Calculated properties

Q: What does DFT-PBEsol give for MnCo (Cmcm)?
A: The average DOS within approximately ±0.4 eV of the Fermi level is 1.222 states/eV per atom.

Task: estimate the AM05 result for Sc3TiNiPt (P4/mmm) (superlattice, 1/1 stacking).
Answer: average DOS within approximately ±0.4 eV of the Fermi level 0.991 states/eV per atom and maximum atom-resolved spin moment 0.000 Bohr magnetons

In experiments on NbB2 (P6/mmm), the Young's modulus is 630 GPa.
Q: What does DFT-r2SCAN give for hexagonal niobium diboride?
A: The average DOS within approximately ±0.4 eV of the Fermi level is 0.332 states/eV per atom, the Voigt–Reuss–Hill shear modulus is 211.3 GPa, the polycrystalline Young's modulus (Hill) is 512.2 GPa, the single-crystal elastic constant C11 is 610.6 GPa, the single-crystal elastic constant C12 is 122.0 GPa and the single-crystal elastic constant C13 is 192.0 GPa.

Task: estimate the MS1 result for TiVB2 (Pmc21) (1 + 1 superlattice).
Answer: average DOS within approximately ±0.4 eV of the Fermi level 0.414 states/eV per atom